Calculated properties

Formula	Symmetry	System	expt.	Theory	Remark	Result
RuCo$_2$CuAl$_4$	P4/mmm, tetragonal	-	-	GGA-PBEsol	-	DOS near E$_F$ (about ±0.4 eV) 0.366 states/eV per atom
Ti5In2Sn	I4/mmm	neutral In-on-Ti antisite (next to 4 Sn and 8 Ti), 40-atom cell	-	r²SCAN	-	DOS near E$_F$ (about ±0.4 eV) 0.905 states/eV per atom
WNiAl$_2$	Fm$\bar{3}$m, cubic	Zn$_\text{Ni}$, site fraction 1/8	-	TM	-	DOS near E$_F$ (about ±0.4 eV) 0.748 states/eV per atom
Sr4Cu3Ga	Pmm2	-	-	r²SCAN	-	DOS near E$_F$ (about ±0.4 eV) 0.645 states/eV per atom
Hf$_2$RuSi$_2$	C2/m, monoclinic	neutral Vac$_\text{Hf}$ (15-fold site), 30-atom simulation cell	-	LDA	-	DOS near E$_F$ (about ±0.4 eV) 0.528 states/eV per atom
Mo2V2S3Se5	Pm	Ta substituting for V (site 2 of 2), 1 in 4	-	GGA-PBEsol	-	DOS near E$_F$ (about ±0.4 eV) 0.544 states/eV per atom
Pd$_8$GaTe$_2$	P$\bar{1}$, triclinic	-	-	r²SCAN	-	DOS near E$_F$ (about ±0.4 eV) 0.402 states/eV per atom
Sc$_2$RuAl$_3$	P6$_3$/mmc, hexagonal	Cd$_\text{Al}$, 16.7% Cd-doped	-	GGA-PBEsol	doubtful: the average over energy may be far from the value at the Fermi level itself, and can even change the other way	DOS near E$_F$ (about ±0.4 eV) 0.666 states/eV per atom
NiCuSn$_2$	Pmma, orthorhombic	-	-	r²SCAN+rVV10	-	DOS near E$_F$ (about ±0.4 eV) 0.465 states/eV per atom
B2 MnPd	-	-	MnPd (P4/mmm): ordered moment 4.4 μB (for Mn, neutron diffraction)	optPBE-vdW	-	DOS near E$_F$ (about ±0.4 eV) 0.673 states/eV per atom; largest single-site spin moment (m$_{max}$) 3.751 μB
La$_2$Rh$_4$AuAs$_3$	P$\bar{4}$m2, tetragonal	neutral Vac$_\text{As}$ (4-fold site), 30-atom simulation cell	-	r²SCAN	-	DOS near E$_F$ (about ±0.4 eV) 0.614 states/eV per atom
BaMg$_6$Ag$_4$	P$\bar{6}$m2, hexagonal	Al$_\text{Mg}$ (11-fold site), site fraction 1/18	-	r²SCAN	-	DOS near E$_F$ (about ±0.4 eV) 0.499 states/eV per atom
WTiSi$_2$C$_4$	P3m1, trigonal	Sn$_\text{Si}$ (site 2 of 2), 5.56% Sn-doped	-	LDA	doubtful: the cells may differ in a second way, such as a distortion that only some of them made, so their differences needn't come from the stated change	DOS near E$_F$ (about ±0.4 eV) 0.257 states/eV per atom
delta′-Ti$_2$N	-	Nb$_\text{Ti}$, 2.78% Nb-doped	-	r²SCAN	-	DOS near E$_F$ (about ±0.4 eV) 0.461 states/eV per atom
calcite-type TiBO3	R-3c	-	-	OFR2	-	DOS near E$_F$ (about ±0.4 eV) 0.469 states/eV per atom; degree of spin polarisation around E$_F$ 99.91 %; largest single-site spin moment (m$_{max}$) 0.912 μB
Ti3AlC2	P63/mmc	Sb substituting for Al, 1 in 8	-	optB88-vdW	-	DOS near E$_F$ (about ±0.4 eV) 0.319 states/eV per atom
Ti$_4$WGe$_3$	I4/mcm, tetragonal	-	-	optB88-vdW	-	DOS near E$_F$ (about ±0.4 eV) 0.774 states/eV per atom
Ni$_4$ZnAl$_3$	P4/mmm, tetragonal	-	-	HSE	-	DOS near E$_F$ (about ±0.4 eV) 0.320 states/eV per atom
PtPd$_3$Al$_3$Ge	R3, rhombohedral	-	-	mBEEF	-	DOS near E$_F$ (about ±0.4 eV) 0.257 states/eV per atom
Ti$_4$BiN$_2$S	P$\bar{6}$m2, hexagonal	Sn$_\text{Ti}$ (site 1 of 2), site fraction 1/16	-	r²SCAN-L	-	DOS near E$_F$ (about ±0.4 eV) 0.546 states/eV per atom
MnIr5Sn6	P-31m	middle pair	-	GGA-PBEsol	-	DOS near E$_F$ (about ±0.4 eV) 0.508 states/eV per atom; degree of spin polarisation around E$_F$ -9.29 %; total spin moment per cell 6.038 μB; largest single-site spin moment (m$_{max}$) 3.232 μB; pair interaction energy (negative = attractive) -0.309 eV
YCuSi	P4/nmm, tetragonal	Pb$_\text{Si}$, site fraction 1/8	-	r²SCAN	-	DOS near E$_F$ (about ±0.4 eV) 0.330 states/eV per atom
HfV$_3$C$_4$	R$\bar{3}$m, rhombohedral	-	-	GGA-PBEsol	-	DOS near E$_F$ (about ±0.4 eV) 0.459 states/eV per atom
YV$_4$Fe$_8$	I4/mmm, tetragonal	Ti$_\text{V}$, site fraction 1/8	-	GGA-PBEsol	doubtful	DOS near E$_F$ (about ±0.4 eV) 1.168 states/eV per atom; degree of spin polarisation around E$_F$ -5.87 %; total spin moment per cell 15.19 μB; largest single-site spin moment (m$_{max}$) 1.315 μB
Rb2TiF5	P4/mmm	O substituting for F (2-fold site), 1 in 20	-	r²SCAN	-	DOS near E$_F$ (about ±0.4 eV) 0.231 states/eV per atom; degree of spin polarisation around E$_F$ 99.88 %; total spin moment per cell 3 μB; largest single-site spin moment (m$_{max}$) 0.722 μB
TiTaCo$_2$Al$_2$	Pm, monoclinic	-	-	GGA-PBEsol	-	DOS near E$_F$ (about ±0.4 eV) 0.683 states/eV per atom
Y$_3$PdZn$_3$Ge$_2$	P31m, trigonal	neutral Zn$_\text{Ge}$, 54-atom simulation cell	-	mBEEF	-	DOS near E$_F$ (about ±0.4 eV) 0.401 states/eV per atom
Y$_2$TiNbSi$_2$	P$\bar{4}$m2, tetragonal	-	-	GGA-PBEsol	-	DOS near E$_F$ (about ±0.4 eV) 0.879 states/eV per atom; degree of spin polarisation around E$_F$ 3.10 %; largest single-site spin moment (m$_{max}$) 0.098 μB
Pd2P	Fm-3m	Cu substituting for Pd, 1 in 16	-	r²SCAN+SOC	-	DOS near E$_F$ (about ±0.4 eV) 0.593 states/eV per atom
BaY2S3	P-3m1	Br substituting for S (next to 3 Ba and 3 Y), 16.7% Br	-	r²SCAN+D3(BJ)	-	DOS near E$_F$ (about ±0.4 eV) 0.426 states/eV per atom
Sc2ZrTi3Mn2P4	Cm	-	-	r²SCAN+rVV10	doubtful	DOS near E$_F$ (about ±0.4 eV) 0.588 states/eV per atom; degree of spin polarisation around E$_F$ 9.14 %; largest single-site spin moment (m$_{max}$) 3.915 μB
MnFe$_2$Ga$_3$	Cmmm, orthorhombic	Co$_\text{Fe}$, site fraction 1/12	-	HSE	-	DOS near E$_F$ (about ±0.4 eV) 0.249 states/eV per atom; degree of spin polarisation around E$_F$ 0.52 %; total spin moment per cell 0.523 μB; largest single-site spin moment (m$_{max}$) 3.907 μB